{"formula": "reaction Ru(dmbd)(CO)3(g) + 17 O3(g) → Ru(s) + 6 CO2(g) + 3 CO(g) + 17 O2(g) + 5 H2O(g)", "case": "dmbd: 2,3-dimethylbutadiene", "xc": "r2SCAN+rVV10//rev-vdW-DF2", "remark": "this method missed its lab check, putting depositions too far uphill", "electronic reaction energy ΔEr [eV]": -62.40, "reaction Gibbs energy at 200 °C with all gaseous species at partial pressures of 1 bar [eV]": -71.23, "reaction Gibbs energy at 300 °C with all gaseous species at partial pressures of 1 bar [eV]": -73.09, "reaction Gibbs energy at 400 °C with all gaseous species at partial pressures of 1 bar [eV]": -74.91}
{"formula": "interstitial H near the interface of Al2O3 on As-terminated In0.5Ga0.5As(001)", "case": "0.3 Å into the amorphous Al2O3 from interface 2, the lower As-terminated (001) face of In0.5Ga0.5As against Al2O3, bonded to 1 O at charge +1, bonded to 2 Al at charge -1", "xc": "HSE06", "remark": "one site in one model; a metastable level; includes a wider rearrangement of the stack; the H stays a proton, with its electrons on the stack's own atoms; its depth differs with its charge; this method missed its lab check; includes rebonding", "configuration coordinate displacement ΔQ for the 0/-1 transition [amu^½ Å]": 14.6}